Within r2SCAN+rVV10, NbSnSe4 in C2/m is found to have an average DOS within approximately ±0.2 eV of the Fermi level of 0.445 states/eV per atom.